Simulation summary

Al5InN6 in P31m
functional: DFT-PBEsol
formation energy: -1.21 eV/atom

Zr3TeS3Se2 in Cm
functional: r2SCAN+rVV10
formation energy: -1.63 eV/atom

Tl2ICl in Amm2
functional: rVV10
formation energy: -0.99 eV/atom

indium niobate in Cmmm
functional: RPA@r2SCAN
formation energy: -2.38 eV/atom

thallium hexachloroplatinate in Fm-3m
functional: DFT (LDA)
remark: doubtful: it includes the strain energy of another functional's geometry
formation energy: -0.93 eV/atom

SnNa2K2O4 in C2/m
functional: SevenNet-l3i5+D3(BJ) (machine-learned potential)
formation energy: -1.58 eV/atom

RbCd2BO3Cl2 in R32
functional: DFT-PBEsol
formation energy: -1.70 eV/atom

In3Pd2Rh in P4/mmm
functional: DFT-PBEsol
formation energy: -0.49 eV/atom

RhTiZr in P4/nmm
functional: PET-OMat-S (machine-learned potential)
formation energy: -0.56 eV/atom

CuHf2B2 in Cmmm
functional: TPSS
remark: doubtful: it includes the strain energy of another functional's geometry
formation energy: -0.67 eV/atom

Mo5ZrGe2 in P-4m2
functional: MACE-MPA-0 (machine-learned potential)
formation energy: -0.19 eV/atom

IrW in P4/mmm
functional: r2SCAN+rVV10
formation energy: -0.29 eV/atom

Al3PtCu2 in Cmmm
functional: TM
formation energy: -0.42 eV/atom

Zn2NiHf in F-43m
functional: DFT (LDA)
formation energy: -0.32 eV/atom

HfSr2S4 in Pbam
functional: SevenNet-l3i5+D3(BJ) (machine-learned potential)
formation energy: -2.05 eV/atom

CGe2Si2 in Imm2
functional: DFT (LDA)
remark: doubtful: it includes the strain energy of another functional's geometry
formation energy: 0.37 eV/atom

Mg3Cd3S2Se4 in P-3m1
functional: PET-OMat-S (machine-learned potential)
formation energy: -0.86 eV/atom

AlCoIrTa in R3m
functional: N12
formation energy: -0.65 eV/atom

FeNaO6Br in P312
functional: DFT-PBEsol
formation energy: -0.67 eV/atom

BiYLi2Te4 in P2/m
functional: AM05
formation energy: -0.89 eV/atom

rubidium hexachlorozirconate in P-3m1
functional: PET-OMat-S (machine-learned potential)
formation energy: -2.15 eV/atom

In2AlP2Bi in P-3m1
functional: hybrid DFT (HSE06)
remark: doubtful: it includes the strain energy of another functional's geometry
formation energy: -0.10 eV/atom

AlSr5 in R32
functional: DFT-PBEsol
formation energy: 0.12 eV/atom

LaPtP in I41md
functional: DFT-PBEsol
formation energy: -1.42 eV/atom